Simulation summary

a-Al2O3 between two TaN(001) contacts (4.8 extra O/nm²), Al atom (bonded to 5 O at 1.75 to 1.99 Å; bonded to the added O; 3.8 Å into the amorphous Al2O3 from the electrode's outer plane) at interstitial O (2.0 Å into the amorphous Al2O3 from the electrode's outer plane) in a stack
functional: PBEsol ΔSCF on r2SCAN geometries
remark: atoms' shifts narrowly missed their lab check; one small model of the interface; the stack has a lower, rebuilt form; includes a wider rearrangement of the stack; atoms move off their sites; the oxide's binding energies are probably too high
Al 2p core-electron binding energy (CEBE) from the Fermi level, with one-line calibration to experiment: 74.67 eV